First-principles data

According to PBEsol, MoCrSb4 (P2/m) (biaxial ε∥ = -1.5%, (001) plane) has a unit cell dimension a of 5.983 Å, a cell parameter along the b axis of 3.172 Å, a c lattice constant of 6.972 Å, a volumetric mass density of 7.970 g/cc, a mean NN distance of 2.669 Å and a shortest Cr–neighbor distance in the first coordination shell of 2.656 Å. According to HSE06@PBE, Mo2S3Se (P3m1) has a calculated minimum direct band gap of 1.879 eV.